First-principles data

DFT-PBE run on W3MoGeSi7 (Amm2, #38), biaxially strained by +3% in the (010) plane, cell otherwise fixed finished: theoretical energy band gap = 0.00 eV
DFT-PBE run on orthorhombic tridymite (silica) (C222_1, #20), uniaxial strain ε = -2.4% along [100] finished: theoretical energy band gap = 5.57 eV; vs observed: unstrained SiO2 (phase not stated): band gap = 9.0 eV (indirect)
DFT-PBEsol run on In3P2Sb (Imm2), +4.5% shear strain between [010] and [100] finished: theoretical energy band gap = 0.00 eV
WC run on Zn5S4Se (I-4m2, #119) finished: theoretical energy band gap = 1.72 eV